monoclinic zirconia in P2_1/c, C_O-Sc_Zr complex, charge +1, spin 1, on the O site with 3 Zr at a mean 2.09 Å, about C1 symmetry, nucleus: C with 1 O at 1.31 Å, 1 Sc at 2.37 Å and 3 Zr at 2.37 to 2.83 Å, part of the defect and with the most spin | r2SCAN on HSE06 geometries | net spin within the atom's Voronoi cell 1.179 electrons
a-Ga-Zn-O (cation ratio Ga:Zn = 5:1), O atom (bonded to 4 Ga; 2.79 Å from the defect) at an O vacancy (charge 0; the missing O was bonded to 3 Ga; nearest metals Ga at 1.5 Å, Ga at 1.5 Å, Ga at 2.4 Å, Ga at 2.9 Å and Ga at 3.3 Å) | r²SCAN (remark: not checked against measurements; a learned potential made the glass; with the core hole its sign may differ) | O 1s XPS binding energy shift (initial-state approximation) referenced to the mean of all O sites in the defect-free film 0.28 eV | O 1s binding energy shift in the initial-state approximation, relative to the same atom without the defect 0.33 eV
perovskite KTaO3:Nb (1 Nb_Ta per 8 f.u.), equilibrium R3m lattice, pseudocubic axes a, b, c from shortest to longest | PBEsol on r2SCAN+rVV10 geometries (remark: this method missed its lab check) | ε_∞ along a 5.54 | high-frequency dielectric constant along b 5.54 | ε^∞_cc 5.54
dissociation of adsorbed (CH3)2NNH2 into adsorbed CH3N(CH2)NH2 and H on C2H5-precovered Ru(0001) (4.9 C2H5 per nm²), cell cross-section 1.02 nm^2 | r2SCAN+rVV10//rev-vdW-DF2 (remark: the same calculation in rev-vdW-DF2 missed its lab check on clean surfaces' barriers; the layer has a lower arrangement that the search missed; the search may have missed a lower arrangement of the layer) | forward barrier E_a,fwd, referenced to the adsorbed reactant 0.78 eV | ΔE_a,app (covered − clean), with gas-phase reference states 1.21 eV
reaction Ir(EtCp)(cod)* → Ir(cyclo[C(CHCH3)CHCHCHCH])(cod)* + H* on Ir(211) precovered with 5.5 H per nm², 1.82 nm² cell, cod: 1,5-cyclooctadiene | optB88-vdW//rev-vdW-DF2 (remark: the same calculation in rev-vdW-DF2 missed its lab check on clean surfaces' barriers; an adsorbate's ring lies on the surface, and has nearly left its metal) | forward barrier E_a,fwd, referenced to the adsorbed reactant 0.77 eV
bare Mo(110), band of the symmetric Ru-C stretch of CH bonded to two C and Ru (mixed with the symmetric Mo-Ru stretch of Ru bonded to five C and four Mo; one mode per cell) at the reacting site after the step RuCp2 → Ru(C5H5)* + C5H5*, 1.1 nm² cell | PBEsol (remark: not checked against measurements; the product may have lower forms) | integrated IR absorption intensity per cell, polarised along the surface normal 0.0 km/mol
the reaction Rh(CH2CHCH2)(CO)2* → Rh(CH2CHCH)(CO)2* + H* on Si-terminated MnP-type RhSi(011) (axes b < a < c) precovered with 7.6 I per nm², 1.58 nm² cell | harmonic transition-state theory on RPBE//rev-vdW-DF2 (remark: the layer rearranges into a higher form than its reference, and a lower one may exist; only an estimate, as no saddle converged; may be too fast, as any rise to the separated fragments isn't counted) | log10 of the reactive sticking probability at 300 °C, assuming no blocking by the layer -51.9
(0001) face of wurtzite-structure ZnO after hydroxylation, carrying 5.6 OH bridges per nm², Cl atom (in AlCl2; bonded to Al, and to Zn of the surface) of reacted AlCl3 (split into AlCl2 (on O and Zn) and Cl (on Zn)), adsorption density 0.92 nm⁻² | PBEsol ΔSCF on r2SCAN+rVV10 geometries (remark: its lab check passed, but had no case like this; the slab has an unscreened polarization field; the slab's own field lowers the top's lines by roughly 0.2 eV against the substrate's; other products may be lower) | Cl 2p3/2 binding energy (referenced to the vacuum level of the adsorbate-free surface, calibrated to one measured line) 202.78 eV
aqueous cleavage of the Si-O bond of Si-OH at a corner of the cube Si8O12, whose other corners bear H (a cluster model of SiO2) by water (helped by H3PO4), 1 M etchant, 3 more waters treated explicitly, associative channel | ωB97M-V/C-PCM//B3LYP-D4 (remark: this method missed its lab check; a structure keeps a stray imaginary mode) | ΔG_IM relative to the sum of the isolated reactants (adduct intermediate, T = 25 °C) 61.1 kJ/mol
P-4m2 InAlP2 doped with 1.4×10²¹ cm⁻³ Be (12.5% of the Al sites), long-range-ordered alloy, regularly spaced neutral dopants, constrained to the pristine r2SCAN cell, no SO coupling | HSE06 on r2SCAN geometries (remark: this method missed its lab check) | calculated doped-minus-undoped band gap difference using the host-like band edges -0.055 eV
wurtzite aluminum nitride, Hf_Al-N_i complex, charge +1, spin 1/2, about C1 symmetry, nucleus: Al with 4 N at 1.86 to 1.93 Å, 2.35 Å from the atom with the most spin | HSE06 | e²qQ/h of ²⁷Al 12.7 MHz | η_Q 0.34 | net spin within the atom's Voronoi cell 0.019 electrons | PAW-sphere s spin population of the atom 0.002 electrons | p-orbital spin population in the atom's PAW sphere 0.005 electrons | d contribution to the site's PAW-sphere spin magnetisation 0.010 electrons
surface reaction cyclo[CCH2CH2CHCCHCH2CH](ads) → cyclo[CCHCH2CHCCHCH2CH](ads) + H(ads) on Pt(111) | RPBE//rev-vdW-DF2 | forward barrier E_a,fwd, referenced to the adsorbed reactant 0.93 eV
t-tellurium, O_Te center | HSE06 (remark: an unsure finite-size correction; a charge may not be stable; spin-orbit coupling matters here, and is left out; this method missed its lab check) | (0/-2) charge transition level below the CBM 0.11 eV
TaB2 in P6/mmm, Nb migration by the vacancy mechanism, on Ta's site, paired with a vacancy of Ta | optB86b-vdW on r2SCAN geometries (remark: the same calculation in r2SCAN missed its lab check) | activation energy of diffusion at a fixed vacancy concentration 6.10 eV
α-quartz SiO2 in P3221, F on O's site next to Zr on Si's site, charge 0, spin 1/2, about C1 symmetry, nucleus: F with 1 Si at 1.69 Å and 1 Zr at 2.24 Å, part of the defect, 2.24 Å from the atom with the most spin | HSE06 (remark: this charge is never the stable one) | net spin within the atom's Voronoi cell 0.105 electrons | PAW-sphere s spin population of the atom 0.005 electrons | p-orbital spin population in the atom's PAW sphere 0.047 electrons
Si(OH)3–CH3 + HF2⁻(aq) (Si–C cleavage, low-k SiCOH cluster model), associative path, 1 extra explicit water, 1 M etchant | r2SCAN-D4/SMD//B3LYP-D4 (remark: this method missed its lab check; B3LYP-D4 and ωB97M-V disagree, so the saddle may be misplaced; with so few waters the barrier may be far off) | Gibbs free energy of activation ΔG‡ at 25 °C for the greatest climb from the reactants or any previously reached minimum 135.2 kJ/mol | log₁₀(k_TST/s⁻¹) per bond (25 °C, [etchant] = 1 M) -10.9
2H-molybdenum ditelluride, La_Mo center | r2SCAN+rVV10 (remark: the spin is unsure) | no. of unpaired electrons for defect charge -2 1 | no. of unpaired electrons for defect charge -3 0.0 | La local moment for q = -2 (PAW sphere) 0.02 μ_B
Ge3≡Ge• dangling bond near the GeO2/Ge(001) interface, 1.5 Å into the Ge from interface 2, total charge 0, reaction: Ge-H + HF → Ge-F + H2 | r2SCAN + harmonic transition-state theory (remark: one path at one site in one model; only H's modes are counted; no tunnelling; not checked against measurements) | KIE (k_H/k_D) of the reverse reaction at 125 °C 1.9 | KIE (k_H/k_D) of the reverse reaction at 400 °C 1.9
reaction Mo(cyclo[CCHCHCHCH])* → Mo* + cyclo[CCHCHCHCH]* on Mo/N-terminated β-Mo2N(001) | RPBE//rev-vdW-DF2 (remark: DFT didn't follow the whole path) | forward barrier E_a,fwd, referenced to the adsorbed reactant 1.42 eV
Al(N(CH3)2)3 + Br → Al(CH3NCH2)(N(CH3)2)2 + HBr in the gas phase | PW6B95-D3(BJ)//ωB97X-D3(BJ) | ΔH_r(T = 298 K) 9.9 kJ/mol
gaseous Hf(OSiF(OSiH3)2)(MeCp)2(CH3) | ωB97X-D3(BJ) | magnitude of the dipole moment 3.32 D
a-Ga-Zn-O (cation ratio Ga:Zn = 2:1), O atom (bonded to 2 Ga and 1 Zn; 3.99 Å from the defect) at interstitial H (charge -1; as a hydroxyl; nearest metals Ga at 2.4 Å, Zn at 2.6 Å, Zn at 2.7 Å, Zn at 3.1 Å and Ga at 3.2 Å) | r²SCAN (remark: such values missed their lab check; a learned potential made the glass; metals trap two of the electrons) | ¹⁷O C_Q 4.60 MHz | asymmetry parameter η of the electric field gradient tensor 0.30
amorphous In-Ga oxide (In:Ga = 1:1), O atom (bonded to 1 In and 2 Ga; 3.62 Å from the defect) at an O vacancy with one H 3.3 Å away (charge -1; as H on metal; the missing O was bonded to 1 In and 2 Ga; the metals nearest to the vacant site are In at 1.5 Å, Ga at 1.7 Å, Ga at 2.7 Å, Ga at 3.5 Å and In at 3.7 Å) | r²SCAN (remark: such values missed their lab check; a learned potential made the glass; metals trap two of the electrons, and in HSE06 such forms are almost never as stable as charge +1) | ¹⁷O C_Q 5.54 MHz | asymmetry parameter η of the electric field gradient tensor 0.08
RhCl(PF3)2(a) → RhCl(PF3)(a) + PF3(a) on boron-precovered rhodium (111) at 23.5 B nm⁻², cell cross-section 1.57 nm^2 | r2SCAN+rVV10//rev-vdW-DF2 (remark: the same calculation in rev-vdW-DF2 missed its lab check on clean surfaces' barriers; the surface itself rearranges; a bond is so stretched that an adsorbate may be little more than its pieces; the layer rearranges into a higher form than its reference, and a lower one may exist; it may split as it lands; the layer has a lower arrangement that the search missed; the barrier may be far too high, as the path may not begin at the reactant's lowest pose; the search may have missed a lower arrangement of the layer; the slab's lower magnetic state isn't used) | forward barrier E_a,fwd, referenced to the adsorbed reactant 1.23 eV
an O vacancy near the interface of SiO2 on Si0.5Ge0.5(001) strained to Si, 0.4 Å into the amorphous SiO2 from interface 1, at a site bonded to 2 Si | HSE06 (remark: one site in one model; this method missed its lab check) | defect effective U parameter centered on charge state +1 -2.89 eV
a-In-Zn-O (cation ratio In:Zn = 1:5), Zn atom (bonded to 4 O; 2.41 Å from the defect) at interstitial H (charge +1; as a hydroxyl; nearest metals Zn at 2.4 Å, Zn at 2.4 Å, Zn at 2.5 Å, Zn at 2.6 Å and Zn at 2.7 Å) | r²SCAN (remark: not checked against measurements; a learned potential made the glass; includes a lasting rearrangement of the glass; without the cell's charged background, about 0.2 eV higher per unit of positive charge; with the core hole its sign may differ) | Zn 1s XPS binding energy shift (initial-state approximation) referenced to the mean of all Zn sites in the defect-free film 0.28 eV | Zn 1s binding energy shift in the initial-state approximation, relative to the same atom without the defect -0.23 eV
TiBr on the Si/Ti-terminated C54 TiSi2(131) surface (a < b < c setting) | optB88-vdW//rev-vdW-DF2 (remark: the same calculation in rev-vdW-DF2 missed its lab check) | energy of formation from Ti(s), HBr(g) and H2(g) -2.52 eV
hydroxylated h-La2O3(0001) (rearranged, surface OH) after OH → Br substitution at 7.5 nm⁻², 1.20 nm^2 surface supercell | r2SCAN+rVV10 (remark: a rebuilt layer, which a real surface needn't reach) | local LUMO energy in the slab's upper half (vacuum level as zero) -2.80 eV
gas-phase proton-transfer reaction RuOF4 + CH3OH → RuO(CH3O)F3 + HF | transition-state theory with Eckart tunneling on ωB97M-V//ωB97X-D3(BJ) (remark: this method missed its lab check on rates; overstated, as the saddle lies below the reactants) | decadic logarithm of the reaction rate constant in cm³ per molecule per second at 100 °C in the high-pressure limit -13.6 | decadic logarithm of the reaction rate constant in cm³ per molecule per second at 200 °C in the high-pressure limit -13.7 | decadic logarithm of the reaction rate constant in cm³ per molecule per second at 300 °C in the high-pressure limit -13.8 | decadic logarithm of the reaction rate constant in cm³ per molecule per second at 400 °C in the high-pressure limit -13.7
additional yttrium atom in the amorphous Ta2O5 matrix, +3 charge state, Fermi level at the middle of the gap, averaged over supercells using the most stable site in each | r²SCAN (remark: not checked against measurements; a learned potential made the glass) | solution energy relative to bulk Y -7.45 eV | solution energy relative to a free yttrium atom -11.56 eV
a-InGaZnO4 cooled at a rate of 3 × 10¹² K/s, O atom (bonded to 2 Ga and 1 Zn at 1.85 to 1.96 Å), sample 6, generated by quenching, no defect introduced | r2SCAN with semicore states (remark: such values missed their lab check; a learned potential made the glass) | ¹⁷O C_Q 4.82 MHz
a-In-Zn-O (cation ratio In:Zn = 1:3), Zn atom (bonded to 4 O; 2.38 Å from the defect) at an O vacancy (charge +2; the missing O was bonded to 4 Zn; nearest metals Zn at 2.2 Å, Zn at 2.4 Å, Zn at 2.5 Å, Zn at 2.8 Å and Zn at 3.5 Å) | r²SCAN (remark: such values missed their lab check; a learned potential made the glass) | ⁶⁷Zn NMR quadrupolar coupling parameter C_Q 46.5 MHz | asymmetry parameter η of the electric field gradient tensor 0.08